DFT results

## hexagonal CeCu2Zn3 in P6/mmm, No. 191
r²SCAN+U results
energy of the trivalent state above the divalent one: -3.13 eV per ion
shrinkage in volume from the divalent to the trivalent state: 4.5 %

## Tm3CS2 in Immm
r²SCAN+U results
energy of the trivalent state above the divalent one: -1.82 eV per ion
shrinkage in volume from the divalent to the trivalent state: 15.3 %